DFT results

Crystal & System & Functional & Remark & Result \\
\hline
In$_{2}$O$_{3}$ in the amorphous state & metal with a share of the trapped electrons at an O vacancy holding one H (charge -1; with two electrons trapped on metals) & HSE06 on r2SCAN geometries & such values missed their lab check, which had only other elements; a learned potential made the glass; most sites may ionize in a larger cell; some sites aren't minima in HSE06; some sites include a lasting rearrangement of the glass; most sites are probably less stable than at charge +1 & mean magnitude of the ¹¹⁵In quadrupolar coupling constant C_Q over the 5 sites coordinated by 5 O 185 MHz \\
a-InGaZnO$_{4}$ (low density, 5.53 g/cc) & nearest metal to an H on metal at an O vacancy holding one H (charge -1; with two electrons trapped on metals) & LAK on r2SCAN geometries & such values missed their lab check, which had only other elements; a learned potential made the glass; some sites may ionize in a larger cell; some sites aren't minima in HSE06; most sites are probably less stable than at charge +1 & mean absolute nuclear quadrupole coupling constant C_Q of indium-115 across 4 sites where that atom is indium 319 MHz; smallest ¹¹⁵In NMR quadrupolar coupling magnitude C_Q among 4 sites where the atom in question is indium 212 MHz; highest absolute value of C_Q(¹¹⁵In) across 4 sites occupied by indium 584 MHz; standard deviation (1σ) of the magnitude of the ¹¹⁵In quadrupolar coupling constant C_Q over 4 In sites 177 MHz \\